Simulation summary

α-Ga₂O₃ [R-3c, rhombohedral], Y at the Ga position (YGa), on 1 of 16 sublattice sites / PET-OMAD-S (machine-learned potential) / substitution energy -3.28 eV
Y₂CH₂ [P-3m1, trigonal], Si at the C position (SiC), on 1 of 6 sublattice sites / SCAN (remark: doubtful: it includes the strain energy of another functional's geometry) / substitution energy 1.05 eV